Calculated properties

r²SCAN-L run on Al12Co2Ni in C2/m, no. 12 finished: density of states within about 0.4 eV of the Fermi level = 0.379 states/eV per atom
r2SCAN meta-GGA run on Fe11RuSi2 in R3m, no. 160, long dopant–dopant distance finished: density of states within about 0.4 eV of the Fermi level = 0.611 states/eV per atom, spin polarisation near the Fermi level = -31.63 %, net spin moment of the cell = 57.21 μB, largest spin moment on one atom = 2.759 μB, interaction energy of the pair (negative for attraction) = -0.485 eV